Simulation summary

hafnon (HfSiO4), substitutional F on the O site complexed with substitutional P on the Si site, q = +1, S = 1/2, approximate Cs symmetry by HSE06 hybrid DFT (remark: this charge is never the stable one) → net spin on all the F atoms 0.00 electrons, net spin on all the Hf atoms 0.02 electrons, net spin on all the O atoms 0.45 electrons, net spin on all the P atoms 0.50 electrons, net spin on all the Si atoms 0.02 electrons
HfO2 (space group Pca21), F on O's site next to interstitial H, charge -1, spin 1/2, on the O site with 3 Hf at a mean 2.10 Å, about C1 symmetry by r2SCAN on HSE06 geometries (remark: this charge is never the stable one; the electron may be partly the host's own) → net spin on all the F atoms 0.04 electrons, net spin on all the H atoms 0.08 electrons, net spin on all the Hf atoms 0.59 electrons, net spin on all the O atoms 0.29 electrons
monoclinic ZrO2 (space group P2_1/c), substitutional F on the O site complexed with substitutional Si on the Zr site, q = 0, S = 1/2, 4-fold coordinated O site with a mean Zr–O distance of 2.21 Å, approximate C1 symmetry by HSE06 hybrid DFT (remark: this charge is never the stable one) → net spin on all the F atoms 0.05 electrons, net spin on all the O atoms 0.30 electrons, net spin on all the Si atoms 0.61 electrons, net spin on all the Zr atoms 0.04 electrons
wurtzite GaN (space group P6_3mc), substitutional F on the N site complexed with substitutional Mn on the Ga site, -1 charge state, S = 5/2, symmetry close to C1 by HSE06 hybrid DFT → net spin on all the F atoms 0.06 electrons, net spin on all the Ga atoms 0.12 electrons, net spin on all the Mn atoms 4.57 electrons, net spin on all the N atoms 0.25 electrons
bixbyite In2O3, substitutional Mo on the In site complexed with the F interstitial, q = +1, S = 1/2, 6-fold coordinated In site with a mean O–In distance of 2.19 Å, approximate C1 symmetry by PBEsol on HSE06 geometries → net spin on all the F atoms 0.02 electrons, net spin on all the In atoms 0.07 electrons, net spin on all the Mo atoms 0.72 electrons, net spin on all the O atoms 0.19 electrons
hexagonal La2O3, substitutional F on the O site complexed with substitutional Zr on the La site, q = +1, S = 1/2, 6-fold coordinated O site with a mean La–O distance of 2.73 Å, approximate C1 symmetry by r2SCAN on HSE06 geometries → net spin on all the F atoms 0.00 electrons, net spin on all the La atoms 0.29 electrons, net spin on all the O atoms 0.41 electrons, net spin on all the Zr atoms 0.29 electrons
zircon-type ZrSiO4, substitutional F on the O site, q = 0, S = 1/2, approximate Cs symmetry by PBEsol on HSE06 geometries (remark: this charge is never the stable one) → net spin on all the F atoms 0.05 electrons, net spin on all the O atoms 0.19 electrons, net spin on all the Si atoms 0.02 electrons, net spin on all the Zr atoms 0.74 electrons
HfZrO4 (space group Pc), substitutional F on the O site complexed with substitutional N on the O site, polar orthorhombic, alternating Hf and Zr (001) layers, +1 charge state, spin 1/2, occupying the O site coordinated by 1 Hf and 2 Zr (average distance 2.11 Å) and the O site coordinated by 2 Hf and 1 Zr (average distance 2.11 Å), near-C1 point symmetry by PBEsol on HSE06 geometries (remark: this charge is never the stable one) → net spin on all the F atoms 0.00 electrons, net spin on all the Hf atoms 0.00 electrons, net spin on all the N atoms 0.76 electrons, net spin on all the O atoms 0.25 electrons, net spin on all the Zr atoms 0.00 electrons